{"compound": "Mg2SnTe2Se2", "space_group": "P2", "system": "at 6 GPa", "method": "B1WC", "mean atomic volume [Å³ per atom]": 26.2}
{"compound": "Rb3Bi3Te2SSe3", "space_group": "Cm, No. 8", "method": "PBEsol", "wavenumber of the lowest-lying optical phonon at the Brillouin zone centre (negative if imaginary) [cm-1]": 42.96}